[r2SCAN+rVV10] CrAsSe (P213, cubic): largest spin moment on one atom = 3.052 μB
[hybrid DFT (HSE06)] Zn4CuAu2(0001) surface (R-3m, rhombohedral), 13.6 Å film: density of states within about 0.2 eV of the Fermi level = 0.219 states/eV per atom
[hybrid DFT (HSE06)] BiAu2Y2 (P4/mbm, tetragonal) (remark: doubtful: it includes the strain energy of another functional's geometry): energy of formation = -0.88 eV per atom
[DFT (PBEsol)] Cs3KS2 (P-4m2): elastic constant C44 = 4.15 GPa, Poisson's ratio (Hill average) = 0.338, longitudinal speed of sound in a polycrystal = 2.681 km/s, transverse speed of sound in a polycrystal = 1.325 km/s, elastic Debye temperature = 128.6 K
[DFT (r2SCAN)] ZnPdYGe2 (I-4m2, tetragonal), Al-for-Ge substitution, 1 in 10: density of states within about 0.4 eV of the Fermi level = 0.219 states/eV per atom
[DFT (LDA)] Ti2V2O7(010) surface (P-1, triclinic), 5.0 Å film: largest spin moment on one atom = 1.941 μB
[PET-OMAD-S (machine-learned potential)] SrCaNCl (R3m): elastic constant C44 = 33.37 GPa, Poisson's ratio (Hill average) = 0.237, longitudinal speed of sound in a polycrystal = 5.311 km/s, transverse speed of sound in a polycrystal = 3.117 km/s, elastic Debye temperature = 377.0 K
[DFT (r2SCAN)] Pb3SnSSe3 (Pmm2), Cl substituting for Se (site 2 of 3), 1 in 12 (remark: doubtful: the cells may differ in a second way, such as a distortion that only some of them made, so their differences needn't come from the stated change): lattice constant a = 4.364 Å, lattice constant b = 6.115 Å, lattice constant c = 8.640 Å, change in volume per atom = 0.452 %
[DFT (r2SCAN)] AuO (C2/c, monoclinic): density of states within about 0.2 eV of the Fermi level = 0.185 states/eV per atom
[MS0] Cu3Zr (P63/mmc, hexagonal) (remark: doubtful: it includes the strain energy of another functional's geometry): energy of formation = -0.13 eV per atom
[MACE-MPA-0 (machine-learned potential)] Sn2AuCo3(10-10) surface (P-3m1, trigonal), 3.7 Å film: surface energy = 0.93 J/m²
[SevenNet-l3i5 (machine-learned potential)] Cs2PbSn2Te4 (C2/m): energy of formation = -0.63 eV per atom
[r2SCAN+SOC] MgBaH4(110) surface (Cmcm, orthorhombic), 3.9 Å film: electron affinity = 1.36 eV
[DFT (r2SCAN)] B2 GaCo, Be-for-Co substitution, 1 in 16 (remark: doubtful): density of states within about 0.4 eV of the Fermi level = 0.421 states/eV per atom, spin polarisation near the Fermi level = 20.98 %, net spin moment of the cell = 5.536 μB, largest spin moment on one atom = 0.911 μB
[SOGGA11] HgS (P42/mnm, tetragonal): theoretical widest gap near the Fermi level = 0.368 eV, theoretical gap between filled and empty levels = 0.368 eV [experiment: HgS (P3121): band gap 2.1 eV (red form)]
[DFT (r2SCAN)] Al2Ga6N5As3 (P1, triclinic), neutral interstitial H, 32-atom cell, from the pure elements: defect formation energy = 0.68 eV